First-principles data

HSE06 hybrid DFT predicts that LaAgO₂ in #166 has a cell volume per atom of 19.4 A^3/atom.
r2SCAN meta-GGA gives CaZr₃O in #63 a cell volume per atom of 20.8 A^3/atom.